crystal, space group, case, method, lowest singlet exciton binding energy from the Bethe–Salpeter equation [eV], energy separation from S_1 to the first bright excitonic state [meV], energy of the first non-dark singlet exciton relative to the lowest singlet [meV], first bright exciton's total oscillator strength [per nm³], lowest bright exciton oscillator strength for optimally polarised light [per nm³], ΔE_ST [meV]
Y2O4, C2/m, gap: G0W0, the Bethe-Salpeter equation (on r2SCAN's bands), 2.022, 0.000, 0.000, 0.16, 0.5, 1101.9